Simulation summary

Crystal  Case  Theory  Remark  Franck–Condon energy E$_{FC}$ in final charge state -1, from the ground-state geometry of initial charge state 0 [eV]
diamond cubic silicon  complex of substitutional aluminum and oxygen in an interstitial position (Al$_\text{Si}$–O$_\text{i}$), overall spin moment 1 μB when the defect charge is 0, 0 μB when it is -1  DFT (r2SCAN)  one charge is never the lowest (negative U); such values missed their lab check  0.10